Computed values

1. LaCuPb (P63mc), -1.5% biaxial strain in the (10-10) plane: DFT (PBEsol) density of states within about 0.2 eV of the Fermi level 0.184 states/eV per atom, energy relative to the unstrained cell 4.060 meV/atom, mean in-plane stress, positive in tension -1.812 GPa
2. intermetallic BaSrMg2Ag2 (Cmmm, No. 65): DFT (PBEsol) formation energy -0.2 eV/atom